Simulation summary

crystal, space group, system, method, remark, energy of formation [eV]
Ba₂RuH₆, "Fm3̄m, No. 225", "neutral missing barium atom, 36-atom supercell, elemental reference states", BLYP, -, 4.96
InGaAs2, R3, "neutral As interstitial, 32-atom cell, from the pure elements", HSE06 hybrid DFT, doubtful: it includes the strain energy of another functional's geometry, 2.38
ZrTi2GeO8, Cm, "neutral Ti interstitial, 36-atom cell, from the pure elements", r2SCAN meta-GGA, -, 0.68
BaPt₄In, "F4̄3m, No. 216", "neutral indium-on-platinum antisite defect, 24-atom supercell, elemental reference states", DFT (PBEsol), -, 0.20